DFT results

Zr₆Ba₂O₁₃ (C2/m, monoclinic), neutral lithium interstitial defect, 42 atoms per supercell, pure elements as reference by r2SCAN meta-GGA -> defect formation energy 0.47 eV
SrNi2Al9 (P6/mmm), neutral Al vacancy (2-fold site), 24-atom cell, from the pure elements by WC (remark: doubtful: it includes the strain energy of another functional's geometry) -> defect formation energy 0.97 eV